Computed values

- gas-phase reaction BeMe2 → BeMe + Me: PBE0-D3(BJ) Be-C internuclear distance to the outgoing ligand in the undissociated reactant 1.680 angstrom, Σ(Wiberg-Mayer bond orders) to the leaving ligand 0.52, compliance-based force constant of the bond that breaks 266 N/m, net Bader charge on the leaving group in the reactant -0.85 e, unrelaxed electronic dissociation energy 431 kJ mol⁻¹